First-principles data

At the r²SCAN level, BaCaMgTe3 (Cmcm) (-3% biaxial strain in the (100) plane) shows an a of 4.713 angstrom, a unit cell dimension b of 14.87 angstrom, a unit-cell edge length c of 11.49 angstrom, a volumetric mass density of 4.822 g/cm3, a mean nearest-neighbor separation of 2.945 angstrom and a minimum first-shell coordination distance d$_{min}$ of Ba of 3.517 angstrom. At the r2SCAN+D3(BJ) level, Br$_{2}$Cl$_{6}$I$_{3}$Sb (P$\bar{1}$, No. 2) (pressure: 1.5 GPa) shows an a of 6.945 angstrom, a unit cell dimension b of 6.939 angstrom, a unit-cell edge length c of 7.560 angstrom, a volumetric mass density of 4.065 g/cm3, a mean nearest-neighbor separation of 2.466 angstrom and a minimum first-shell coordination distance d$_{min}$ of Br of 2.498 angstrom. According to r²SCAN, IrTi (Cmmm, No. 65) has an a of 5.933 angstrom, a unit cell dimension b of 6.849 angstrom, a unit-cell edge length c of 2.922 angstrom, a volumetric mass density of 13.43 g/cm3 and a mean nearest-neighbor separation of 2.656 angstrom. According to r²SCAN, IrMgZn (Imma, No. 74) has an a of 4.906 angstrom, a unit cell dimension b of 5.530 angstrom, a unit-cell edge length c of 6.916 angstrom, a volumetric mass density of 9.978 g/cm3 and a mean nearest-neighbor separation of 2.615 angstrom. According to r²SCAN, Nb$_{2}$RuTi (F$\bar{4}$3m, No. 216) (pressure: 9 GPa) has an a of 6.277 angstrom, a volumetric mass density of 8.989 g/cm3, a mean nearest-neighbor separation of 2.718 angstrom and a Nb-site bond length averaged over the 8 nearest neighbours of 2.718 angstrom. According to r²SCAN, MgPtAs (F-43m) has an a of 6.060 angstrom, a volumetric mass density of 8.785 g/cm3 and a mean nearest-neighbor separation of 2.624 angstrom. At the r²SCAN level, PbSe$_{2}$Sn (P4/mmm, No. 123) (biaxially strained by +0.8% in the (001) plane) shows an a of 4.352 angstrom, a unit-cell edge length c of 6.090 angstrom, a volumetric mass density of 6.967 g/cm3, a mean nearest-neighbor separation of 3.045 angstrom, a minimum first-shell coordination distance d$_{min}$ of Pb of 3.045 angstrom and a distance from Pb to its farthest first-shell neighbor of 3.077 angstrom. According to r²SCAN, CuHfSi$_{2}$ (P4/nmm, No. 129) (biaxially strained by -1.2% in the (001) plane) has an a of 3.619 angstrom, a unit-cell edge length c of 9.087 angstrom, a volumetric mass density of 8.322 g/cm3, a mean nearest-neighbor separation of 2.507 angstrom, a minimum first-shell coordination distance d$_{min}$ of Hf of 2.705 angstrom and a distance from Hf to its farthest first-shell neighbor of 3.028 angstrom. When unstrained CuHfSi2 (AsCuSiZr type, P4/nmm) is measured, a = 3.732, c = 8.99 Å (X-ray diffraction). At the r2SCAN+D3(BJ) level, Hf$_{2}$SeTe$_{5}$Zr (P3m1, No. 156) shows an a of 3.936 angstrom, a unit-cell edge length c of 20.04 angstrom, a volumetric mass density of 7.199 g/cm3, a mean nearest-neighbor separation of 2.841 angstrom, a minimum first-shell coordination distance d$_{min}$ of Se of 2.685 angstrom and a distance from Se to its farthest first-shell neighbor of 2.685 angstrom. According to r²SCAN, FrCsAt2 (P4/mmm) (-1.6% biaxial strain in the (001) plane) has an a of 6.624 angstrom, a unit-cell edge length c of 4.805 angstrom, a volumetric mass density of 6.112 g/cm3, a mean nearest-neighbor separation of 4.091 angstrom, a minimum first-shell coordination distance d$_{min}$ of At of 4.091 angstrom and a distance from At to its farthest first-shell neighbor of 4.091 angstrom. According to r²SCAN, CdLiO$_{2}$Rb (C2/m, No. 12) (biaxially strained by +3% in the (001) plane) has an a of 11.83 angstrom, a unit cell dimension b of 3.722 angstrom, a unit-cell edge length c of 7.798 angstrom, a volumetric mass density of 4.680 g/cm3, a mean nearest-neighbor separation of 2.231 angstrom and a minimum first-shell coordination distance d$_{min}$ of Li of 2.042 angstrom. At the r²SCAN level, bismuth-I shows an a of 4.535 angstrom, a unit-cell edge length c of 12.37 angstrom, a volumetric mass density of 9.456 g/cm3, a mean nearest-neighbor separation of 3.072 angstrom, a minimum first-shell coordination distance d$_{min}$ of Bi of 3.072 angstrom and a distance from Bi to its farthest first-shell neighbor of 3.631 angstrom. Experiment gives Bi (R-3m) a = 4.546, c = 11.862 Å (hexagonal axes, 298 K, asymmetric X-ray film method) and a density of 9.8 g/cm³ (rhombohedral, 298 K).